Simulation summary

DFT (r2SCAN) run on Sr2SnPbSi [Pm] finished: shortest distance from Pb to its first shell of neighbours = 2.698 Å, longest distance from Pb to its first shell of neighbours = 2.698 Å
DFT (r2SCAN) run on Pb2CdS2Se [Cm] finished: shortest distance from Pb to its first shell of neighbours = 2.763 Å, longest distance from Pb to its first shell of neighbours = 3.329 Å
DFT (r2SCAN) run on Pb5SnS2Te4 [Pm] finished: shortest distance from Pb to its first shell of neighbours = 2.879 Å, longest distance from Pb to its first shell of neighbours = 3.454 Å
r2SCAN+rVV10 run on Sn2Pb2S2TeSe [Pm] finished: shortest distance from Pb to its first shell of neighbours = 2.859 Å, longest distance from Pb to its first shell of neighbours = 3.635 Å
DFT (r2SCAN) run on PbSnTeSe [P2_1/m] finished: shortest distance from Pb to its first shell of neighbours = 3.134 Å, longest distance from Pb to its first shell of neighbours = 3.220 Å
DFT (r2SCAN) run on PbSn5Se6 [C2/m] finished: shortest distance from Pb to its first shell of neighbours = 3.058 Å, longest distance from Pb to its first shell of neighbours = 3.067 Å